Simulation summary

At the PBEsol level, Si on Zr's site in a stack of amorphous ZrO2 between TiN(001) electrodes with 5.2 more O per nm² (2.5 Å from the electrode's outer plane at interface 1, at a site bonded to 1 N + 6 O, 8.6×10¹³ per cm²) (remark: one site in one model; includes a wider rearrangement of the stack; not checked against measurements) shows an E_form at the electrode EF (vs. Si and hcp Zr) of 2.80 eV. At the HSE06 level, C on N's site in a stack of monoclinic HfO2(010) between TiN(001) electrodes with 7.5 more O per nm² (in the electrode's outer plane at interface 1, at a site bonded to 5 Ti, 9.4×10¹³ per cm²) (remark: one site in one model; not checked against measurements) shows a ΔE_form (Fermi level of the electrode, bulk graphite and N₂ molecule references) of 2.28 eV. According to HSE06, Al on N's site in a stack of amorphous Ta2O5 between TiN(001) electrodes with 5.2 more O per nm² (1.5 Å from the electrode's outer plane at interface 1, at a site bonded to 5 Ti, 8.6×10¹³ per cm²) (remark: one site in one model; the defect moves or rebonds away from this site; includes a wider rearrangement of the stack; a hybrid's energy for a metal is a doubtful reference; not checked against measurements) has a formation energy at the electrode's Fermi level (against fcc Al and N2 molecules) of 1.32 eV.